According to r2SCAN, Ta in Im-3m (in tension along [210], other stresses relaxed) has a d(Ta–Ta) (most elongated Ta–Ta bond, tensile strain ε = 0%) of 3.303 Å, a d(Ta–Ta) (most elongated Ta–Ta bond, tensile strain ε = 1%) of 3.331 Å, a d(Ta–Ta) (most elongated Ta–Ta bond, tensile strain ε = 2.5%) of 3.374 Å, a d(Ta–Ta) (most elongated Ta–Ta bond, tensile strain ε = 5%) of 3.446 Å, a d(Ta–Ta) (most elongated Ta–Ta bond, tensile strain ε = 7.5%) of 3.519 Å and a d(Ta–Ta) (most elongated Ta–Ta bond, tensile strain ε = 10%) of 3.595 Å.